Calculated properties

At the r²SCAN on r²SCAN+rVV10 geometries level, a surface Al atom (bonded to 3 O, and to F of the adsorbate; 0.4 Å above the adsorbate-free surface's top heavy atom) beside intact adsorbed BF3 on bare alpha-Al2O3 (0001) (at a coverage of 0.73/nm²) (remark: partly dissociated, with a bond stretched by over 18%) shows an initial-state Bader charge of Al (no core hole) of 2.48 e and an Al Bader charge (core-hole state, incl. hole charge) of 2.99 e.